DFT results

Calculations on a complex of gallium-site germanium and oxygen-site sulfur in monoclinic gallia with HSE yield a net spin moment (charge +3) of 0 μB and a net spin moment (charge +1) of 0 μB.

Calculations on C on O's site next to Si on Hf's site in HfO2 (Pca21) with HSE (remark: the host may rearrange around C_O–Si_Hf(+6); C_O–Si_Hf(+6) may not be converged) yield a net spin moment (charge +6) of 0 μB.